Compound, Space group, Case, Theory, Remark, Result
monoclinic HfO2, P21/c, "vacancy–Mg complex (V_O–Mg_Hf), on the O site with 3 Hf neighbours at a mean 2.08 Å, net spin 1 μB at charge -1 and 0 μB at charge -2, in a metastable form at charge -2", HISS, -, mass-weighted lattice relaxation ΔQ between the -1 and -2 charge states 2.90 amu^½ Å; peak atomic displacement for the -1/-2 charge-state pair 0.16 Å
ordered Hf0.5Zr0.5O2, Pc, "N substitutional on O (N_O), on the O site with 2 Hf + 2 Zr neighbours at a mean 2.19 Å, and after taking an electron on the O site with 2 Hf + 2 Zr neighbours at a mean 2.19 Å, net spin 0 μB at charge +5 and 1 μB at charge +4, in a metastable form at charge +4", HISS, it has rearranged away from the named sites; one charge is never the lowest (negative U); an unsure charge correction; a lower structure may be missing, mass-weighted lattice relaxation ΔQ between the +5 and +4 charge states 5.27 amu^½ Å; peak atomic displacement for the +5/+4 charge-state pair 0.31 Å
MgO, -, "Os substitutional on Mg (Os_Mg), net spin 2 μB at charge +2 and 1 μB at charge +1", DD-r²SCAN, -, mass-weighted lattice relaxation ΔQ between the +2 and +1 charge states 1.07 amu^½ Å; peak atomic displacement for the +2/+1 charge-state pair 0.10 Å
low quartz (SiO2), -, "P–Mg complex (P_Si–Mg_Si), net spin 1 μB at charge -2 and 0 μB at charge -3", DD-r²SCAN, one charge is never the lowest (negative U); the pair isn't bound at some charges; an unsure charge correction, mass-weighted lattice relaxation ΔQ between the -2 and -3 charge states 6.71 amu^½ Å; peak atomic displacement for the -2/-3 charge-state pair 1.18 Å
4H-SiC, -, "Al substitutional on C (Al_C), on the quasi-cubic site of C, net spin 1 μB at charge +4 and 2 μB at charge +3", DFT-r2SCAN, it has rearranged away from the named sites; the spin is unsure; one charge would lose its carrier to a band, mass-weighted lattice relaxation ΔQ between the +4 and +3 charge states 6.95 amu^½ Å; peak atomic displacement for the +4/+3 charge-state pair 1.25 Å
AlN, -, "P substitutional on Al (P_Al), net spin 0 μB at charge +2 and 1 μB at charge +1", DFT-r2SCAN, one charge is never the lowest (negative U), mass-weighted lattice relaxation ΔQ between the +2 and +1 charge states 1.95 amu^½ Å; peak atomic displacement for the +2/+1 charge-state pair 0.25 Å
monoclinic InGaZnO4, P2/m, "N–Mg complex (N_O–Mg_Zn), with its cations ordered, on the O site with 2 Ga + 2 Zn neighbours at a mean 2.03 Å, net spin 1 μB at charge +2 and 0 μB at charge +1, in a metastable form at charge +2", DD-r²SCAN, one charge is never the lowest (negative U); the pair isn't bound at some charges, mass-weighted lattice relaxation ΔQ between the +2 and +1 charge states 2.82 amu^½ Å; peak atomic displacement for the +2/+1 charge-state pair 0.20 Å
Si, -, "F–Sn complex (F_i–Sn_Si), net spin 1 μB at charge 0 and 0 μB at charge -1, in a metastable form at charge 0", DD-r²SCAN, one charge is never the lowest (negative U), mass-weighted lattice relaxation ΔQ between the 0 and -1 charge states 1.48 amu^½ Å; peak atomic displacement for the 0/-1 charge-state pair 0.10 Å
sapphire (Al2O3), -, "Ge substitutional on Al (Ge_Al), net spin 1 μB at charge -2 and 0 μB at charge -3", DD-r²SCAN, one charge is never the lowest (negative U), mass-weighted lattice relaxation ΔQ between the -2 and -3 charge states 3.62 amu^½ Å; peak atomic displacement for the -2/-3 charge-state pair 0.62 Å
β-Ga2O3, C2/m, "Rh substitutional on Ga (Rh_Ga), on the Ga site with 6 O neighbours at a mean 2.00 Å, net spin 1 μB at charge +1 and 0 μB at charge 0", DFT-HSE06, -, mass-weighted lattice relaxation ΔQ between the +1 and 0 charge states 1.17 amu^½ Å; peak atomic displacement for the +1/0 charge-state pair 0.07 Å
anatase (TiO2), -, "Mn substitutional on Ti (Mn_Ti), net spin 4 μB at charge -1 and 5 μB at charge -2", DFT-r2SCAN, one charge would lose its carrier to a band, mass-weighted lattice relaxation ΔQ between the -1 and -2 charge states 2.19 amu^½ Å; peak atomic displacement for the -1/-2 charge-state pair 0.26 Å
near-interface Ge_Hf in an a-HfO2/a-SiO2 stack, -, "0.1 Å into the amorphous HfO2 from interface 2, at a site bonded to 7 O", DFT-HSE06, one site in one model; includes a wider rearrangement of the stack; not converged with the cell's size; this method missed its lab check; includes rebonding, "1D configuration coordinate offset ΔQ, charge states 0/-2 24.0 amu^½ Å"